Ca3Zn2Ga (P-3m1), +0.5% biaxial strain in the (10-10) plane by MACE-MPA-0 (machine-learned potential) => volume 25 Å³/atom